{"formula": "SrMg5In2", "sg": "Immm", "case": "Sn substituting for In, 1 in 6", "xc": "BEEF-vdW", "density of states within about 0.4 eV of the Fermi level [states/eV per atom]": 0.393}
{"formula": "Ge3C2", "sg": "I-4m2", "xc": "r2SCAN+SOC", "density of states within about 0.4 eV of the Fermi level [states/eV per atom]": 0.075}
{"formula": "La2PdCu3Ge4", "sg": "P-4m2", "case": "neutral Pd-on-Cu antisite (5-fold site), 30-atom cell", "xc": "r2SCAN+SOC", "density of states within about 0.4 eV of the Fermi level [states/eV per atom]": 0.418}
{"formula": "La3TiAl2O9", "sg": "Cmmm", "case": "neutral lanthanum vacancy (site 2 of 2), periodic cell with 30 atoms", "xc": "DFT-PBEsol", "density of states within about 0.4 eV of the Fermi level [states/eV per atom]": 0.403, "net spin moment of the cell [μB]": 0.000, "largest spin moment on one atom [μB]": 0.000}